First-principles data

| formula | space group | system | functional | remark | ⁹¹Zr isotropic hyperfine coupling constant [MHz] |
|---|---|---|---|---|---|
| ordered Hf0.5Zr0.5O2 | Pc | W_Hf defect, polar orthorhombic phase, Hf and Zr in alternate (001) planes, charge -2, spin 1, about C1 symmetry, nucleus: Zr with 7 O at 2.04 to 2.27 Å, 3.42 Å from the atom with the most spin | PBEsol on HSE06 geometries | hardly checked against measurements for such a metal; this charge is never the stable one; the isotropic part is numerically unsure by about 3 MHz; the isotropic part lacks core polarization | -8.78 |
| monoclinic ZrO2 | P2_1/c | C_O-Sr_Zr associate, charge +1, spin 1/2, on the O site with 3 Zr at a mean 2.09 Å, about C1 symmetry, nucleus: Zr with 7 O at 2.02 to 2.42 Å and 1 C at 2.77 Å, 2.77 Å from the atom with the most spin | PBEsol on HSE06 geometries | this charge is never the stable one; the isotropic part is numerically unsure by about 3 MHz; the isotropic part lacks core polarization | 3.78 |